Task: estimate the RPBE//r²SCAN+rVV10 result for the reaction O-SiI3* + NH3 → O-SiI2(NH2)* + HI (co-reactant's ligand exchange; following O-H* + SiI4 → O-SiI3* + HI; the grafted Si is bonded to one O of the surface) on α-cristobalite SiO₂(101) surface with 4.9 single silanol groups/nm² (simulation box cross-sectional area: 1.63 nm2) (remark: not checked against measurements).
Answer: adsorption energy before reaction (negative if bound) -0.18 eV, reaction energy (from the separated reactants to the separated products) -0.03 eV, reaction energy (from the separated reactants to the separated products, at the best site found) -0.10 eV, reaction energy (from the separated reactants to the adsorbed products, before desorption) 0.00 eV and desorption energy of the gaseous product -0.03 eV

Task: estimate the RPBE//r²SCAN+rVV10 result for the ligand transfer F* + SiHCl(CH3)2 → H* + SiFCl(CH3)2, which hands H to a top Hf atom (originally bonded to 6 F) on non-crystalline HfF₄ (periodic surface cell, 1.39 nm² in area) (remark: not checked against measurements; one site of one small amorphous model).
Answer: adsorption energy before reaction (negative if bound) 0.17 eV, reaction energy (from the separated reactants to the separated products) 0.91 eV, reaction energy (from the separated reactants to the adsorbed products, before desorption) 1.19 eV and desorption energy of the gaseous product -0.28 eV

Q: What does HSE06-D3(BJ)//r²SCAN+rVV10 give for the etch step (*Ge)2(*GeH)GeBr + Br2(g) → (*Ge)2GeBr2 + *GeHBr (Br2 breaking the Ge-Ge dimer bond) on hydrogen-passivated Ge(100)-2×1 surface with one hydrogen atom on each dimer atom (simulation box with 1.28 nm² in-plane area) (remark: not checked against measurements)?
A: The adsorption energy before reaction (negative if bound) is -0.49 eV and the reaction energy (from the separated reactants to the product) is -2.36 eV.

Q: What does HSE06-D3(BJ)//r²SCAN+rVV10 with a ωB97M-V cluster correction give for the reaction Si-H* + AlH3(NMe3) → Si-AlH2(NMe3)* + H2 (ligand exchange on a hydrogen-ended surface) on hydrogen-passivated Si(100)-2×1 surface with one H bonded to each dimer Si atom (simulation box cross-sectional area: 1.18 nm2) (remark: not checked against measurements)?
A: The adsorption energy before reaction (negative if bound) is -0.53 eV, the reaction energy (from the separated reactants to the separated products) is -0.53 eV and the reaction energy (from the separated reactants to the adsorbed products, before desorption) is -0.47 eV.

Q: What does HSE06-D3(BJ)//r²SCAN+rVV10 give for the reaction H2O(g) → OH* + H* (dissociative adsorption; OH goes to the Ga atom and H to the As atom) at two top atoms that face each other across a trough (bare Ga and bare As) on unpassivated clean GaAs(110) surface (slab model with a 1.35 nm² lateral cell) (remark: not checked against measurements)?
A: The adsorption energy before reaction (negative if bound) is -0.92 eV and the reaction energy (from the separated reactants to the product) is -0.12 eV.

Task: estimate the rev-vdW-DF2//r²SCAN+rVV10 result for the reaction N-SiH2(NEt2)* + NH2 → N-SiH(NH2)(NEt2)* + H (ligand's substitution by a radical; following N-H* + SiH2(NEt2)2 → N-SiH2(NEt2)* + HNEt2; the grafted Si is bonded to one NH of the surface) on β-Si3N4(0001) with 6.0 NH2 and 6.0 NH per nm² (1.50 nm² cell) (remark: not checked against measurements; an electron probably moves on adsorption; the surface has already gained unpaired spins).
Answer: adsorption energy before reaction (negative if bound) -0.62 eV

Task: estimate the r²SCAN+rVV10 result for the etch step H(g) → H (on the site's own Si), with the surface's Si-Ge parted (the first reaction of H• near the Si-Ge back bond of (*Ge)(*GeCl)(*Si)SiCl) on Si₀.₅Ge₀.₅(100)-(2×1) with one Cl per dimer atom (periodic surface cell, 1.22 nm² in area) (remark: not checked against measurements; one random arrangement of the alloy).
Answer: adsorption energy before reaction (negative if bound) -0.07 eV and reaction energy (from the separated reactants to the product) -1.37 eV

Task: estimate the rev-vdW-DF2//r²SCAN+rVV10 result for the reaction O-H* + AlMe2Cl → O-AlMe2* + HCl (first ligand exchange) on α-Al₂O₃(0001) bearing 15.3 bridging OH per nm² (hydroxylated) (simulation box cross-sectional area: 1.37 nm2) (remark: not checked against measurements).
Answer: adsorption energy before reaction (negative if bound) -1.84 eV, reaction energy (from the separated reactants to the separated products) -0.29 eV, reaction energy (from the separated reactants to the separated products, at the best site found) -0.59 eV, reaction energy (from the separated reactants to the adsorbed products, before desorption) -0.86 eV and desorption energy of the gaseous product 0.57 eV

Q: What does rev-vdW-DF2//r²SCAN+rVV10 give for the reaction O-H* + SiH3(NiPr2) → O-SiH3* + HNiPr2 (first ligand exchange) on β-Ga₂O₃(010) with 5.8 terminal (μ1) OH and 5.8 bridging OH per nm² (simulation box cross-sectional area: 1.37 nm2) (remark: not checked against measurements)?
A: The adsorption energy before reaction (negative if bound) is -0.74 eV and the reaction energy (from the separated reactants to the separated products, at the best site found) is -0.72 eV.

Task: estimate the RPBE//r²SCAN+rVV10 result for the etch step (*C)2(*CH)CH + HCl(g) → (*C)2(*CH)CCl + H2(g) (HCl replacing H) on C(100)-(2×1) diamond surface bearing two H per surface dimer, one on each atom (simulation box with 1.01 nm² in-plane area) (remark: not checked against measurements).
Answer: adsorption energy before reaction (negative if bound) 0.07 eV, reaction energy (from the separated reactants to the separated products) 0.94 eV, reaction energy (from the separated reactants to the adsorbed products, before desorption) 0.96 eV and desorption energy of the gaseous product -0.03 eV

Q: What does RPBE//r²SCAN+rVV10 give for the reaction SiH3(NiPr2) → SiH3* + NiPr2* (dissociative adsorption) on bare (101̄0) surface of wurtzite ZnO (slab model with a 1.34 nm² lateral cell) (remark: not checked against measurements)?
A: The adsorption energy before reaction (negative if bound) is 0.61 eV.

Task: estimate the HSE06-D3(BJ)//r²SCAN+rVV10 result for the ligand transfer F* + Ga(NMe2)3 → NMe2* + GaF(NMe2)2, which hands NMe2 to a top Li atom (originally bonded to 5 F) on (100) LiF surface (periodic surface cell, 1.18 nm² in area) (remark: not checked against measurements).
Answer: adsorption energy before reaction (negative if bound) -1.41 eV and reaction energy (from the separated reactants to the separated products, in the surface's lowest form found) 2.10 eV

Q: What does RPBE//r²SCAN+rVV10 give for the reaction H2O(g) + C2H5* → OH* + C2H6(g) (exchange with a surface group; the molecule's H atom bonds to the surface group's C atom, and the rest of the molecule stays on the surface) at a surface Al atom on otherwise H-covered AlN(0001) surface (H on three top atoms in four, a neighbouring Al bears H, 1.00 nm² cell) (remark: not checked against measurements; the surface rearranged as it relaxed)?
A: The adsorption energy before reaction (negative if bound) is -1.43 eV, the reaction energy (from the separated reactants to the separated products) is -1.87 eV, the reaction energy (from the separated reactants to the adsorbed products, before desorption) is -1.81 eV and the desorption energy of the gaseous product is -0.07 eV.

Q: What does r²SCAN+rVV10 give for the reaction BH3 → BH2* + H* (dissociative adsorption) on adsorbate-free Rh(111) (slab model with a 0.99 nm² lateral cell) (remark: not checked against measurements; r2SCAN+rVV10's magnetism here may be an artefact)?
A: The adsorption energy before reaction (negative if bound) is -2.97 eV.

Q: What does r²SCAN+rVV10 give for the reaction O-H* + TiBr4 → O-TiBr3* + HBr (first ligand exchange) on anatase TiO₂(001) surface hydroxylated with 4.7 singly coordinated (terminal) OH per nm² (slab model with a 1.28 nm² lateral cell) (remark: not checked against measurements; other bonds change too)?
A: The adsorption energy before reaction (negative if bound) is -0.95 eV.